Calculated properties

HSE06 on r2SCAN+rVV10 geometries run on o-Hf0.5Zr0.5O2 (Pca2₁, polar) with 1.56% of O sites vacant and uncompensated, (111) film at +2% biaxial strain, one quasi-random Hf16Zr16O63 cell, uniform polarization reversal with oxygen crossing the cation planes, through Pbcm (remark: not checked against measurements) finished: switching barrier = 189.6 meV per formula unit
r2SCAN run on hafnium silicate (HfSiO4) in I41/amd, boron-silicon pair (B_Si–Si_Hf), charge -2, Cs symmetry, local vibrational mode: the 3rd highest of 3, in a phonon gap (remark: its lab check passed, but had no case like this) finished: isotope shift of the harmonic wavenumber (¹⁰B in place of ¹¹B at the defect's B) = 17.2 cm-1
r2SCAN run on amorphous In-Ga-Zn oxide (In:Ga:Zn = 2:3:1), Ga atom (neighbours O at 1.85, 1.88, 1.89 and 1.91 Å; nearest metal Zn at 2.93 Å; 2.15 Å from the defect) at an O vacancy (charge +2; the missing O was bonded to 1 In and 2 Ga; nearest metals Ga at 1.9 Å, In at 2.0 Å, Ga at 2.2 Å, In at 2.9 Å and Ga at 3.6 Å) (remark: such values missed their lab check; a learned potential made the glass; includes a lasting rearrangement of the glass) finished: quadrupole coupling C_Q of ⁷¹Ga = 29.6 MHz, field-gradient asymmetry η = 0.38
PBEsol on r2SCAN+rVV10 geometries run on Pca2_1 HfO2 (111) slab in vacuum (6 cation layers), polar axis c, with 1 × (OH⁻ added on the positive face and H⁺ added on the negative face), doped with 1 La for Hf and 1 interstitial H per 45 Å² cell, dopants in the middle layers (remark: not checked against measurements; sensitive to the arrangement of H; its sign can depend on which middle layer the dopants took) finished: change on doping in the vacuum-level step (polarization's positive face minus polarization's negative face) = -0.17 eV
r2SCAN run on sapphire (aluminum oxide), iron in an interstitial position, net spin 2 μB at charge +2 and 3 μB at charge +1, in a metastable form at charge +2 (remark: a lower electronic state was found; such barriers missed their lab check, and real ones can be far lower) finished: Marcus capture barrier (electron capture at charge +2) = 1.06 eV, Marcus capture barrier (hole capture at charge +1) = 0.64 eV
G0W0@ωB97X-D3(BJ)//ωB97X-D3(BJ) run on gaseous CH2FCH2, name: 2-fluoroethyl radical (remark: not checked against measurements) finished: binding energy of occupied level 13 (counted from the highest, with levels of like energy grouped) = 25.1 eV, binding energy of occupied level 14 (counted from the highest, with levels of like energy grouped) = 37.3 eV
HSE06 run on N on Si's site near the interface of pseudomorphic Si0.75Ge0.25 on Si(001), 0.3 Å into the Si0.75Ge0.25 from interface 1 (remark: one site in one model; shallow levels aren't counted) finished: stable charge with the Fermi level at the VBM of Si0.75Ge0.25 = 1 e, stable charge with the Fermi level at the CBM of Si0.75Ge0.25 = -1 e
HSE06 on r2SCAN geometries run on InSb (F-43m) at a substitutional C doping level of 9.0×10²⁰ cm⁻³ (In-site dopant fraction x = 6.25%), periodic array of neutral dopants, at the undoped r2SCAN+rVV10 lattice, no spin-orbit coupling (remark: not checked against measurements; unreliable, as the coarse k-mesh may polarize the carriers falsely; its carriers are neither clearly free nor bound) finished: magnetic moment per dopant = 0.50 μB, magnetic moment on C = 0.05 μB, magnetic moment on C's neighbors = 0.15 μB
HSE06 run on 4H-SiC in P63mc, Mg on Si's site next to interstitial O, 4H polytype, charge +1, spin 1/2, on the quasi-cubic site of Si, about C1 symmetry, nucleus: Si with 4 C at 1.86 to 1.90 Å, 1.87 Å from the atom with the most spin finished: net spin on the atom (in its Voronoi cell) = 0.004 electrons, net s spin on the atom (in its PAW sphere) = -0.003 electrons, net p spin on the atom (in its PAW sphere) = -0.008 electrons, net d spin on the atom (in its PAW sphere) = 0.010 electrons
harmonic transition-state theory on optB88-vdW//rev-vdW-DF2 run on H2* → 2 H* on Cp-precovered Ir(111) (1.2 Cp/nm²), 1.61 nm² cell (remark: the same calculation in rev-vdW-DF2 missed its lab check on clean surfaces' barriers; the saddle is mainly another motion than the bond's breaking) finished: log10 of the forward rate constant in s⁻¹ (200 °C) = 10.8, log10 of the forward rate constant in s⁻¹ (300 °C) = 11.1, log10 of the forward rate constant in s⁻¹ (400 °C) = 11.3, log10 of the backward rate constant in s⁻¹ (300 °C, per site at unit coverages) = 6.1, log10 of the reaction probability per collision from the gas (300 °C, if the layer doesn't block it) = -1.0
rev-vdW-DF2//r2SCAN+rVV10 run on EtCOOH adsorbed on Si(111), with one H on each top Si atom, coverage 0.87 per nm², intact (remark: not checked against measurements) finished: adsorption energy (negative if bound) = -0.26 eV
r2SCAN run on titanium aluminide (TiAl) in P4/mmm, interstitial bromine (Br_i) diffusion, at the highest saddle for diffusion in three dimensions, Br next to 3 Al and 3 Ti, host Al/Ti displaced off the lattice sites (remark: run without spin, though r2SCAN would give the crystal moments) finished: Bader charge of Br = -1.35 e, Bader volume of Br = 20.8 Å³
G0W0@ωB97X-D3(BJ)//ωB97X-D3(BJ) run on gaseous InMe2(CH2SiMe3), name: dimethyl(trimethylsilylmethyl)indium (remark: not checked against measurements) finished: binding energy of occupied level 2 (counted from the highest, with levels of like energy grouped) = 9.2 eV, binding energy of occupied level 3 (counted from the highest, with levels of like energy grouped) = 10.7 eV, binding energy of occupied level 4 (counted from the highest, with levels of like energy grouped) = 11.1 eV, binding energy of occupied level 5 (counted from the highest, with levels of like energy grouped) = 12.7 eV, binding energy of occupied level 6 (counted from the highest, with levels of like energy grouped) = 13.5 eV, binding energy of occupied level 7 (counted from the highest, with levels of like energy grouped) = 13.7 eV
HISS run on interstitial O near the interface of amorphous HfO2 on amorphous InGa3Zn2O8, 0.4 Å into the amorphous InGa3Zn2O8 from interface 2, bonded to 1 Ga + 1 Hf + 1 O at charge 0, bonded to 1 Ga + 2 Hf + 1 Zn at charge -2 (remark: one site in one model; the same calculation in HSE06 missed its lab check) finished: transition level above valence band of amorphous InGa3Zn2O8 (0/-2) = 2.50 eV
HSE06 on r2SCAN+rVV10 geometries run on (Sc, W):Hf0.5Zr0.5O2, antipolar orthorhombic Pbca, Sc/(all cations) = 12.5%, W/(all cations) = 6.25%, stress-free, one quasi-random Hf13Zr13Sc4W2O64 cell (remark: not checked against measurements) finished: energy relative to the polar Pca21 phase = -0.4 meV per formula unit
HSE06 on r2SCAN geometries run on GaP (F-43m) at a substitutional C doping level of 7.7×10²⁰ cm⁻³ (P-site dopant fraction x = 3.12%), periodic array of neutral dopants, at the undoped r2SCAN lattice, no spin-orbit coupling (remark: not checked against measurements) finished: number of free holes per dopant = 1, calculated band gap of the undoped host = 2.262 eV